## hexagonal NbSe₂ (niobium diselenide) (space group #194), substitutional Bi on the Nb site (BiNb) (site 2 of 2), substitution level 1/12
r2SCAN+SOC results
remark: doubtful: it includes the strain energy of another functional's geometry
ΔE_sub: 3.88 eV

## Y6SbTe3S2 (space group C2/m), neutral Y vacancy (site 1 of 2), 36-atom cell, from the pure elements
r²SCAN results
formation enthalpy: 1.20 eV